Compound, Space group, System, Method, Remark, Result
W2MoS5Se, Cm, "sheet, 1 layer", GLLB-SC, -, electron band mass 0.37 m0
ω-Zr, P6/mmm, "(0001) surface, 8.3 Å film", rVV10, -, density of states N(E) averaged over approximately EF ± 0.2 eV 1.499 states/eV per atom
diamond (carbon), -, "(110) slab, film thickness: 5.0 Å, termination: H", DFT (PBEsol), -, conduction band minimum below the vacuum level 1.13 eV
ordered Hf0.5Zr0.5O2, I41/a, -, LAK, -, calculated energy gap 5.04 eV
TaNbC, P3m1, "scandium on the niobium site, sublattice concentration 1/9", DFT (PBE), doubtful: it includes the strain energy of another functional's geometry, ΔE_sub 0.34 eV
zinc-blende Si0.5Ge0.5, F-43m, -, MACE-MPA-0 (machine-learned potential), -, mean atomic volume 21.7 Å³/atom
chromite (FeCr2O4), -, "neutral iron vacancy, 28-atom supercell", r2SCAN+rVV10, -, density of states N(E) averaged over approximately EF ± 0.4 eV 0.178 states/eV per atom; electron spin polarization in an energy window around EF 100 %; net μ_spin per cell 10 μB; maximum local spin moment 3.553 μB
wurtzite indium nitride, -, "(10-10) slab, d_slab = 9.2 Å", DFT (PBE), doubtful: it includes the strain energy of another functional's geometry, surface energy per unit area 1.23 J m⁻²
MoSe2 (molybdenum diselenide), P21/m, "nanosheet, N = 3 layers", PBE+D3(BJ), -, cleavage energy 0.54 J m⁻²
In4TeSeS2, P3m1, -, PBE+D3(BJ), -, cell length a 4.037 angstrom; cell parameter along the c axis 16.53 angstrom
ordered Ba0.5Sr0.5O, -, "(11-20)-oriented film, ~8 Å thick ({110} of the parent cubic lattice), outermost Ba replaced by Mg", HSE06@PBE, -, calculated energy gap 3.04 eV
NbIr3, -, "(111)-oriented film, roughly 9 Å in thickness, outermost Ir sites occupied by Co", DFT (PBEsol), -, density of states N(E) averaged over approximately EF ± 0.2 eV 1.130 states/eV per atom; electron spin polarization in an energy window around EF -45.69 %; maximum local spin moment 1.274 μB
ordered Cd0.5Zn0.5Te, Cm, "(010) slab, d_slab = 8.8 Å", DFT (PBEsol), -, ionisation energy 5.24 eV
hübnerite (manganese tungstate), -, "(001) slab, d_slab = 5.0 Å", r2SCAN meta-GGA, doubtful: it includes the strain energy of another functional's geometry, surface energy per unit area 0.92 J m⁻²
MnPtS4, P2/m, "sheet, 2 layers", rev-vdW-DF2, -, mean nearest-neighbor separation 2.351 angstrom; height difference Δz between the highest and lowest atoms 7.937 angstrom; average interlayer spacing 5.335 angstrom
RuNiAl2, P4/mmm, -, DFT (PBE), doubtful: it includes the strain energy of another functional's geometry, E_f -0.68 eV per atom
scotlandite (lead sulfite), -, "(010) slab, d_slab = 8.0 Å", HSE06@PBE, -, conduction band minimum below the vacuum level 3.13 eV
Cu, -, "(111) film, about 10 Å thick, with Sb for the outermost Cu", DFT-LDA, -, work function Φ 3.39 eV
SnGeSiC, Pmn21, -, r2SCAN meta-GGA, -, cell length a 3.110 angstrom; b 8.652 angstrom; cell parameter along the c axis 5.032 angstrom; crystal density 5.678 g cm⁻³; mean nearest-neighbor separation 2.144 angstrom; ⟨dNN⟩ for Ge 2.477 angstrom
MnAlGe, -, "(100) film, about 10 Å thick, with Fe for the outermost Mn", DFT (PBE), -, density of states N(E) averaged over approximately EF ± 0.2 eV 0.525 states/eV per atom; electron spin polarization in an energy window around EF -18.74 %; maximum local spin moment 2.272 μB
BiSbTeSe2, -, nanosheet, revPBE+D3(BJ), doubtful: it includes the strain energy of another functional's geometry, E_f -0.14 eV per atom
O3-LiMoO2, -, "(11-20) slab, d_slab = 6.9 Å", DFT (PBEsol), -, work function Φ 3.54 eV
CdSiAs2 (cadmium silicon arsenide), R3m, -, PET-OMat-S (machine-learned potential), -, compression modulus 51 GPa
KRbZrF6, P-3m1, -, PET-MAD-S 1.6 (machine-learned potential), -, mean atomic volume 16.5 Å³/atom